DFT results

Crystal	Space group	System	Method	Remark	Result
ScHfTe4	P2/m	Ti substituting for Hf, 1 in 4	rVV10	-	average DOS within approximately ±0.4 eV of the Fermi level 0.421 states/eV per atom
Cu6InZn6	C2/m, no. 12	neutral Zn vacancy defect (site 3 of 3), 26-atom cell	PBEsol	-	average DOS within approximately ±0.4 eV of the Fermi level 0.273 states/eV per atom
HfNi2Si2	I4/mmm, no. 139	Bi substituting for Hf, 1 in 5	r2SCAN	-	average DOS within approximately ±0.4 eV of the Fermi level 0.480 states/eV per atom
Cu2PdSe4	Imma, no. 74	-	HLE17	-	average DOS within approximately ±0.4 eV of the Fermi level 0.688 states/eV per atom
AgRh2Se4	I41/amd, no. 141	I substituting for Se, 1 in 16	TM	-	average DOS within approximately ±0.4 eV of the Fermi level 0.467 states/eV per atom
O4TiV	I41md, no. 109	-	PBEsol	-	average DOS within approximately ±0.4 eV of the Fermi level 0.337 states/eV per atom; electron spin polarization in an energy window around EF 79.74 %; maximum atom-resolved spin moment 0.944 μ_B; energy relative to the composition-weighted average of VO2 and TiO2 in their Pnnm forms 18.55 meV/atom
Sc3Si5	P1, no. 1	-	LDA	-	average DOS within approximately ±0.4 eV of the Fermi level 0.323 states/eV per atom
Al4Nb2Y	I4/mmm, no. 139	-	optB88-vdW	doubtful: the average over energy may be far from the value at the Fermi level itself, and can even change the other way	average DOS within approximately ±0.4 eV of the Fermi level 0.615 states/eV per atom
As2CoPd2Rh	P-4m2, no. 115	Zn substituting for Pd, 1 in 8	PBEsol	-	average DOS within approximately ±0.4 eV of the Fermi level 0.397 states/eV per atom
Ba2PPd6Si	R-3m, no. 166	-	HSE06	-	average DOS within approximately ±0.4 eV of the Fermi level 0.309 states/eV per atom
Ba4O10Ru3	Cmce, no. 64	Cl substituting for O (site 1 of 4), 1 in 20	PBEsol	-	average DOS within approximately ±0.4 eV of the Fermi level 0.512 states/eV per atom; electron spin polarization in an energy window around EF -9.23 %; net spin magnetic moment per cell 2.655 μ_B; maximum atom-resolved spin moment 0.549 μ_B
Pd3NiGe4	Pm	-	vdW-DF3-opt1	-	average DOS within approximately ±0.4 eV of the Fermi level 0.309 states/eV per atom